With harmonic transition-state theory on RPBE//rev-vdW-DF2, we obtain for the reaction AlClI2* → AlI2* + Cl* on Al-terminated Al3Ti(110) a log10 k_f(200 °C) in s⁻¹ of 11.0, a log10 k_f(300 °C) in s⁻¹ of 11.3, a log10 k_f(400 °C) in s⁻¹ of 11.5, a log10 of the site-normalized backward rate constant in s⁻¹ at unit coverages, 300 °C of 11.2 and a log10 of the reactive sticking coefficient at 300 °C of 0.0.
With transition-state theory on RPBE with PBEsol's prefactor, we obtain for a single nickel adatom at an A-type step, with its square microfacet, on Ru(0001) (remark: the same calculation in r2SCAN+rVV10 missed its lab check on barriers) a per-path rate constant for interlayer hopping down the step at 25 °C of 420 s⁻¹, a per-path rate constant for interlayer hopping down the step at 100 °C of 40000 s⁻¹, a per-path rate constant for interlayer hopping down the step at 250 °C of 7.3e+06 s⁻¹ and a per-path rate constant for interlayer hopping down the step at 400 °C of 1.3e+08 s⁻¹.
Calculations on a Ga atom (neighbours O at 1.86, 1.90, 1.95 and 1.99 Å; H at 1.72 Å; nearest metal Ga at 3.00 Å; 1.72 Å from the defect) at an O vacancy holding two H (charge +2; as one H on metal and a hydroxyl; the missing O was bonded to 2 In and 2 Ga; nearest metals Ga at 1.8 Å, In at 2.0 Å, Ga at 2.4 Å, In at 2.6 Å and In at 3.7 Å) in InGaZnO4 quenched into the amorphous state at 270 K ps⁻¹ with HSE06 ΔSCF on r²SCAN geometries (remark: not checked against measurements; a learned potential made the glass; without the cell's charged background, about 0.2 eV higher per unit of positive charge) yield a Ga 2p core-level binding energy shift relative to the Ga average in the defect-free film of 0.37 eV.
Calculations on the reaction O-[C5H13O2Si]* + MoOCl4 → O-MoCl4(O[C5H13O2Si])* at a full inhibitor layer of trimethoxy(propyl)silane (bound by Si(nPr)(OMe)3 + H* → SiC5H13O2* + CH4O; 2.8 per nm²), less one molecule per cell, on a-SiO2 slab with 4.1 surface OH per nm² (1.45 nm² cell) with optB88-vdW//r²SCAN+rVV10 (remark: not checked against measurements; one patch of a glass that a learned potential made; the slab has a lower form) yield a reaction energy with the products still adsorbed, referenced to the separated reactants of -0.21 eV.
Calculations on Sc4NCl6 in Pbam (r2SCAN structure, axes c < a < b) with HSE06 + Boltzmann transport with a constant mean free path (remark: the same calculation in r2SCAN missed its lab check; so anisotropic that a polycrystal's value can lie far from the mean; numerically unsure, as it hardly conducts in one direction) yield an ordinary Hall coefficient for B ∥ a and ω_cτ ≪ 1 at 295 K (R_H < 0 for electrons) of -29.5 ×10⁻¹⁰ m³/C, an ordinary Hall effect (OHE) coefficient in a weak b-axis magnetic field at 295 K (negative for electrons) of -30.0 ×10⁻¹⁰ m³/C, an ordinary Hall coefficient R_0 in the low-field limit (T = 295 K, H ∥ c, negative for electrons) of 108 ×10⁻¹⁰ m³/C and an ordinary ⟨R_H⟩ (295 K, B → 0, orientation average) of 16.3 ×10⁻¹⁰ m³/C.
With r²SCAN+rVV10, we obtain for wurtzite ZnO alloyed with Mg at 75% of the cation sites (stress-free, one quasi-random Mg36Zn12O48 cell) (remark: not checked against measurements) a clamped static relative permittivity perpendicular to the c axis of 5.92 and an ε_zz (static, z ∥ c) at constant strain of 7.21.
With r²SCAN ΔSCF on r²SCAN+rVV10 geometries, we obtain for a C atom (bonded to 2 H, N and C) of gaseous 1-dimethylamino-2-methyl-2-propanol (Hdmamp) (isolated molecule) a C 1s core ionization energy (vacuum-level reference, calibrated using one measured peak) of 291.03 eV, a shift in C 1s core ionisation energy relative to carbon attached to 4 H in CH4 gas of 0.19 eV, an initial-state contribution to the C 1s core-level shift relative to C bonded to 4 H in gas-phase CH4 of 1.19 eV and a final-state relaxation contribution to the C 1s chemical shift from carbon bonded to 4 hydrogen atoms in the free CH4 molecule of -1.00 eV.
Calculations on Cl interstitial migration in Al2Cu in I4/mcm, No. 140 with RPBE on rescaled r²SCAN geometries (remark: not checked against measurements) yield a classical energy barrier to three-dimensional migration (no ZPE) of 1.60 eV and a 3D diffusion barrier with r2SCAN zero-point correction of 1.58 eV.